Q: What does RPBE//r2SCAN+rVV10 give for the reaction Al* + 3 F* + SiBr4(g) → Al vacancy + AlF2Br(g) + SiFBr3(g) at a top Al atom (originally bonded to 5 F) on α-AlF3, (11-20) surface (surface unit cell of 1.39 nm²) (remark: r2SCAN+rVV10 missed its lab check on which materials etch)?
A: The overall energy of reaction per atom etched is 1.97 eV.

Q: What does rev-vdW-DF2//r2SCAN+rVV10 give for the reaction Hf* + 4 F* + 2 H(Me2amd)(g) → Hf vacancy + HfF2(Me2amd)2(g) + 2 HF(g) (Me2amd = N,N'-dimethylacetamidinate) at a top Hf atom (originally bonded to 6 F) on HfF4(-111) (1.78 nm² cell) (remark: r2SCAN+rVV10 missed its lab check on which materials etch)?
A: The overall energy of reaction per atom etched is 3.06 eV.

Q: What does RPBE//r2SCAN+rVV10 give for the etch reaction FeCl2(s) + 2 NH3(g) → FeCl2(NH3)2(g) of FeCl2 bulk [C2/m] (remark: only r2SCAN+rVV10 has a lab check's verdict)?
A: The overall energy of reaction per atom etched is -0.77 eV.

Task: estimate the RPBE//r2SCAN+rVV10 result for the etch reaction 1/2 Sc2O3(s) + 3 CH3OH(g) → Sc(OCH3)3(g) + 1.5 H2O(g) of bulk Sc2O3 [Ia-3] (remark: only r2SCAN+rVV10 has a lab check's verdict).
Answer: overall energy of reaction per atom etched 1.65 eV